Computed values

crystal, symmetry, functional, result
Fe8Al4C, "Pmm2, no. 25", r²SCAN, E_f -0.08 eV per atom
Nb2Ni4Zn3, "P-3m1, no. 164", r²SCAN, average partial charge on niobium by Bader partitioning 1.15 e; average partial charge on nickel by Bader partitioning -0.57 e; average partial charge on zinc by Bader partitioning -0.01 e